DFT results

formula  system  method  remark  result
amorphous InGaO_x (In/Ga = 1/5)  Ga atom (bonded to 4 O at 1.81 to 1.87 Å), defect-free, melt-quenched sample 8  r2SCAN with semicore states  such values missed their lab check; a learned potential made the glass  ⁷¹Ga quadrupolar coupling constant C_Q 17.3 MHz
amorphous InGaZnO_x (In/Ga/Zn molar ratio 1/4/1)  Ga atom (bonded to 5 O; to 4 O without the defect; 2.28 Å from the defect) at interstitial H (charge +1; as a hydroxyl; nearest metals Ga at 2.3 Å, In at 2.5 Å, In at 2.5 Å, Ga at 2.6 Å and Ga at 2.8 Å)  HSE06 on r2SCAN geometries  such values missed their lab check; a learned potential made the glass  ⁷¹Ga quadrupolar coupling constant C_Q -29.5 MHz
amorphous GaZnO_x (Ga/Zn = 2/1)  Ga atom (bonded to 4 O; 3.46 Å from the defect) at an O vacancy holding one H (charge +1; as H on metal; the missing O was bonded to 2 Ga and 2 Zn; nearest metals Zn at 1.9 Å, Ga at 1.9 Å, Zn at 2.4 Å, Ga at 2.4 Å and Zn at 3.4 Å)  LAK on r2SCAN geometries  such values missed their lab check; a learned potential made the glass  ⁷¹Ga quadrupolar coupling constant C_Q 13.9 MHz
a-Ga₂O₃  Ga atom (bonded to 4 O at 1.81 to 1.90 Å), defect-free, melt-quenched sample 7  r2SCAN with semicore states  such values missed their lab check; a learned potential made the glass  ⁷¹Ga quadrupolar coupling constant C_Q 16.3 MHz
amorphous Ga-Zn oxide (Ga:Zn = 5:1)  Ga atom (neighbours O at 1.83, 1.87 and 1.89 Å; H at 1.56 Å; nearest metal Ga at 3.01 Å; 1.56 Å from the defect) at an O vacancy with one H 3.9 Å away (charge +1; as H on metal; the missing O was bonded to 3 Ga; the metals nearest to the vacant site are Ga at 1.8 Å, Ga at 2.1 Å, Ga at 2.4 Å, Ga at 2.9 Å and Ga at 3.2 Å)  DFT-r2SCAN  such values missed their lab check; a learned potential made the glass; the sign means little, as η is near 1  ⁷¹Ga quadrupolar coupling constant C_Q -22.7 MHz; quadrupolar asymmetry parameter η_Q 0.94